crystal	space group	system	method	remark	result
NaMgBO₃	P1̄, No. 2	-	DFT-r2SCAN	without LO-TO splitting	highest optical phonon frequency at Γ 1299 cm⁻¹
PbCd₂S₂Se	Cmc2₁, No. 36	-	DFT-HSE06	-	density 5.420 g/cm³; average nearest-neighbor distance ⟨dNN⟩ 2.618 angstrom; cell length a 13.45 angstrom; unit-cell edge length b 7.810 angstrom; unit cell dimension c 6.712 angstrom; average of the 6 shortest interatomic distances from the Cd site 3.096 angstrom
BaYAgSe₃	Cmcm, No. 63	-	DFT-r2SCAN	-	formation enthalpy -1.82 eV/atom
SrCaAuAg	F4̄3m, No. 216	-	PET-OMat-S (machine-learned potential)	-	aggregate compressional wave velocity VP 2.939 km/s; isotropic aggregate VS 1.411 km/s; ΘD (elastic) 157.1 K
SrMgZn₃	I4̄m2, No. 119	-	DFT-r2SCAN	-	resistivity ρ at 300 K 14.0 μΩ-cm
PtNi₂Pb	I4̄m2, No. 119	in the PtNi₂Ga lattice	DFT-r2SCAN	-	DOS near EF (about ±0.2 eV) 0.445 states/eV per atom; mean Fermi speed 5.651 10⁵ m/s; largest single-site spin moment (m_max) 0.000 μ_B
InGa2AlP4	P-42m	-	DFT-r2SCAN	-	minimum optical phonon frequency ω_min at the Γ point (imaginary modes negative) 86.42 cm⁻¹; average κL at 300 K 44.92 W m⁻¹ K⁻¹; κ_lat ⊥ c at 300 K 43.81 W m⁻¹ K⁻¹; lattice contribution to the c-axis thermal conductivity at 300 K 47.16 W m⁻¹ K⁻¹; κl,avg (300 K, no isotope scattering) 45.82 W m⁻¹ K⁻¹
Al₆As₅Sb	P3m1, No. 156	biaxially strained by -1.5% in the (0001) plane	PET-OMat-S+D3(BJ) (machine-learned potential)	-	V/N 23.2 Å^3/atom
Hf₂SbS	R3m, No. 160	-	DFT-PBEsol	-	resistivity ρ at 300 K 38.6 μΩ-cm
BaCaLa₂Ir	P4/mmm, No. 123	-	DFT-PBEsol	-	elastic stiffness coefficient c33 59.65 GPa; elastic stiffness coefficient c44 12.64 GPa; free-carrier plasma energy averaged over all directions 2.792 eV; in-plane Drude plasma frequency 2.712 eV; c-axis unscreened plasma energy 2.946 eV; (ρλ)_avg over directions 23.44 10⁻¹⁶ Ω m²
SrTaP₂O₈	C2/m, No. 12	-	TASK	-	DOS near EF (about ±0.4 eV) 0.215 states/eV per atom
Ba₂SrMn₂O₈	R3̄m, No. 166	biaxially strained by -0.75% in the (0001) plane	HSE12	-	theoretical Eg 4.04 eV
CaSF	C2/m, No. 12	-	HSEsol+SOC	-	B0 68 GPa
Hf₂NbSe₂Te₄	P3m1, No. 156	-	DFT-PBEsol	-	DOS near EF (about ±0.2 eV) 0.393 states/eV per atom
Ti₃MoRu₂	Cmmm, No. 65	-	DFT-PBEsol	-	minimum optical phonon frequency ω_min at the Γ point (imaginary modes negative) 144.8 cm⁻¹; λep 0.530; electronic mean free path ℓ at 300 K 6.999 nm
H₂As₂ZrO₆	P3̄m1, No. 164	in the H₂P₂ZrO₆ lattice	r²SCAN+D3(BJ)	-	minimum optical phonon frequency ω_min at the Γ point (imaginary modes negative) -147.7 cm⁻¹